[DFT (r2SCAN)] HfSiO4 [I41/amd], As on O's site: net atomic charge of As from Bader analysis, defect charge state +5 = 1.78 e, net atomic charge of As from Bader analysis, defect charge state +3 = 0.56 e, net atomic charge of As from Bader analysis, defect charge state +2 = -0.03 e, net atomic charge of As from Bader analysis, defect charge state +1 = -0.50 e, net atomic charge of As from Bader analysis, defect charge state 0 = -1.04 e, net atomic charge of As from Bader analysis, defect charge state -1 = -1.53 e
[rev-vdW-DF2 on r2SCAN+rVV10 geometries] Mg/1T-SnS2 monolayer with one upper-face S monovacancy (one Mg atom, no substrate) (remark: not checked against measurements; a trap on the path costs more to leave; from below, a trap on the path costs more to leave): top-to-bottom penetration barrier (E_b) from the as-landed adsorbed state = 0.59 eV, E_b(bottom→top) through the sheet, referenced to the landing site = 1.24 eV
[ωB97M-V//ωB97X-D3(BJ)] gas-phase dissociative attachment (e + TiCl4(NH3) → NH3 + TiCl4⁻) (remark: not checked against measurements): thermodynamic threshold (T = 0 K) = -2.45 eV
[DFT (r2SCAN)] fluorite-type nickel disilicide (remark: not checked against measurements): ballistic conductance per unit area across the (001) plane = 0.509 ×10¹⁵ S/m², ballistic conductance per unit area across the (110) plane = 0.540 ×10¹⁵ S/m², ballistic conductance per unit area across the (111) plane = 0.572 ×10¹⁵ S/m², direction-averaged specific Sharvin conductance = 0.544 ×10¹⁵ S/m²